{"formula": "orthorhombic Au4MoTe4", "sg": "No. 29", "xc": "r²SCAN+rVV10", "mass density [g/cc]": 9.66, "decomposition energy (negative if stable) [meV atom⁻¹]": 63, "cohesion energy [eV per atom]": 3.55}
{"formula": "orthorhombic Co3O12RuSr4", "sg": "No. 58", "xc": "r²SCAN+U", "mass density [g/cc]": 5.75, "decomposition energy (negative if stable) [meV atom⁻¹]": 31, "density of states at the Fermi level [per eV per atom]": 0.15}
{"formula": "tetragonal FeSiY", "sg": "No. 129", "xc": "DFT-r2SCAN", "mass density [g/cc]": 5.20, "decomposition energy (negative if stable) [meV atom⁻¹]": 53, "density of states at the Fermi level [per eV per atom]": 0.34}
{"formula": "hexagonal B10Ir3Os7", "sg": "No. 187", "case": "nonmagnetic calculation", "xc": "DFT-r2SCAN", "mass density [g/cc]": 16.08, "cohesion energy [eV per atom]": 7.25, "density of states at the Fermi level [per eV per atom]": 0.241}
{"formula": "monoclinic Ag3ScTe5Zr", "sg": "No. 12", "xc": "r²SCAN+rVV10", "mass density [g/cc]": 6.99, "cohesion energy [eV per atom]": 3.88}
{"formula": "orthorhombic ordered HgTe0.5Se0.5", "sg": "No. 65", "xc": "r²SCAN+rVV10", "mass density [g/cc]": 7.52, "decomposition energy (negative if stable) [meV atom⁻¹]": 67, "cohesion energy [eV per atom]": 1.79, "density of states at the Fermi level [per eV per atom]": 0.01}
{"formula": "triclinic HgMoSe6Th", "sg": "No. 1", "xc": "r²SCAN+rVV10", "mass density [g/cc]": 6.75, "decomposition energy (negative if stable) [meV atom⁻¹]": 42, "cohesion energy [eV per atom]": 4.22}
{"formula": "monoclinic nickel ferrite", "sg": "No. 12", "xc": "r²SCAN+U", "mass density [g/cc]": 5.29, "decomposition energy (negative if stable) [meV atom⁻¹]": 19, "experimental value": "NiFe2O4 (spinel, Fd-3m): density = 5.38 g/cm³ (298 K)"}
{"formula": "Bi2Te3", "sg": "C2/m", "case": "no spin", "xc": "r²SCAN+rVV10", "mass density [g/cc]": 7.54, "cohesion energy [eV per atom]": 2.77, "experimental value": "Bi2Te3 (R-3m): cohesive energy = 2.34 eV per atom (heats of formation); Bi2Te3 (tellurobismuthite, R-3m): density = 7.74 g/cm³"}
{"formula": "monoclinic BaF5Ru", "sg": "No. 14", "xc": "DFT-r2SCAN", "mass density [g/cc]": 5.55, "decomposition energy (negative if stable) [meV atom⁻¹]": 41, "cohesion energy [eV per atom]": 4.73}
{"formula": "Bi2IrO5", "sg": "C2/c", "xc": "DFT-r2SCAN", "mass density [g/cc]": 10.61, "decomposition energy (negative if stable) [meV atom⁻¹]": 42, "cohesion energy [eV per atom]": 4.36}
{"formula": "orthorhombic As3Cr2In", "sg": "No. 31", "xc": "r²SCAN+rVV10", "mass density [g/cc]": 6.10, "decomposition energy (negative if stable) [meV atom⁻¹]": 126, "cohesion energy [eV per atom]": 3.49, "density of states at the Fermi level [per eV per atom]": 0.23}
{"formula": "triclinic magnesium dimolybdate", "sg": "No. 2", "xc": "DFT-r2SCAN", "mass density [g/cc]": 4.26, "decomposition energy (negative if stable) [meV atom⁻¹]": 72, "cohesion energy [eV per atom]": 5.54}
{"formula": "orthorhombic CoGeMn6", "sg": "No. 38", "xc": "DFT-r2SCAN", "mass density [g/cc]": 6.96, "decomposition energy (negative if stable) [meV atom⁻¹]": 75, "cohesion energy [eV per atom]": 3.59, "density of states at the Fermi level [per eV per atom]": 0.50}
{"formula": "monoclinic CCoFO3", "sg": "No. 15", "xc": "r²SCAN+U+rVV10", "mass density [g/cc]": 3.67, "decomposition energy (negative if stable) [meV atom⁻¹]": 172}
{"formula": "monoclinic CrO6RuSmSr", "sg": "No. 13", "xc": "DFT-r2SCAN", "mass density [g/cc]": 6.94}